DFT results

Pb3CdS2Se2 [R3m], -3% uniaxial strain along [11-20] by PET-OMAD-S (machine-learned potential) => volume 25.2 Å³/atom
tetragonal CsNaHgO2 [I4mm, No. 107] by AM05 => mean electron mass 0.71 m_e
tetragonal RuIr [P4/mmm, No. 123] by SCAN => energy of formation -0.08 eV/atom
tetragonal Al2GeSe [I-42d, No. 122], +3% biaxial strain in the (001) plane by DFT (PBEsol) => volume 24.3 Å³/atom
hexagonal Sr2NiCuSb2 [P-6m2, No. 187] by hybrid DFT (HSE06) => volume 25.8 Å³/atom
hexagonal Y2LaSi6 [P6/mmm, No. 191] by DFT (r2SCAN) => resistivity from phonons at 300 K (in the basal plane) 28.96 μΩ cm, resistivity from phonons at 300 K (along c) 53.68 μΩ cm, electron-phonon coupling constant λ 1.102, electrons' mean free path at 300 K 3.112 nm
cubic CaPdAg4 [F-43m, No. 216] by PET-OMAD-S (machine-learned potential) => volume 18.5 Å³/atom
ScInN2 [P3m1] by DFT (PBEsol) => mean electron mass 0.20 m_e
LiIrO2 [R-3m] by MACE-MPA-0 (machine-learned potential) => lowest optical phonon at the zone centre (negative if imaginary) 144.0 cm⁻¹
tetragonal TaRhCu2 [I4/mmm, No. 139] by PBEsol+SOC => density of states within about 0.2 eV of the Fermi level 0.630 states/eV per atom, mean Fermi velocity 3.566 10⁵ m/s
Cs2AgRhCl6 [P-3m1] by hybrid DFT (HSE06) => calculated smallest direct gap 2.594 eV
tetragonal KN3 [P4/mmm, No. 123] by DFT (LDA) => calculated band gap 3.33 eV